Simulation summary

SnCdPbTe3 [Imm2, No. 44] was studied in HSEsol+SOC, where its calculated electronic band gap equals 0.00 eV.
Within hybrid DFT (HSE06), ZnSr2Ba2 [I4/mmm, No. 139] is found to have a N(E) within ~0.2 eV of E_F of 1.038 states/eV per atom.
A sheet of WSSe [Pmma] (1 layer) was studied in rVV10, where its average electron effective mass equals 0.39 m₀.
Te substituting for As (site 5 of 6) in Ga2AlB3As6 [P1] (1 in 24) was studied in DFT-PBEsol (remark: doubtful: it relaxed to a cell whose proportions differ from the given one's by over 8%), where its substitution energy equals 1.30 eV.
A Ta_{Nb} center in NbRbAsO5Cl [P4/nmm, No. 129] (substituted fraction x = 1/4) was studied in DFT (r2SCAN), where its calculated maximum bandgap in the neighbourhood of the Fermi energy equals 3.736 eV and its calculated E_gap (HOMO-LUMO) equals 3.736 eV.
Within r2SCAN+rVV10, FeGaGe [Fddd] is found to have a N(E) within ~0.4 eV of E_F of 0.416 states/eV per atom, an electron spin polarization in an energy window around E_F of -14.94 % and a maximum local spin moment of 1.738 μB.
A neutral Fe vacancy in FeNi2GeO6 [R3] (40-atom cell, from the pure elements) was studied in DFT (r2SCAN), where its ΔE_f equals 4.70 eV.
Within hybrid DFT (HSE06), an Al_{Si} center in Cu2SiSSe2 [Cmc21, No. 36] (substituted fraction x = 1/6) is found to have a calculated maximum bandgap in the neighbourhood of the Fermi energy of 1.749 eV and a calculated E_gap (HOMO-LUMO) of 0.000 eV.